Calculated properties

With GGA-PBE, we obtain for LiBaAlSb<sub>2</sub> (P2/m) a magnetic moment of 0.00 μB per atom. With r²SCAN, we obtain for Mn<sub>4</sub>Zn<sub>3</sub>Ga (P4/mmm) a magnetic moment of 0.00 μB per atom.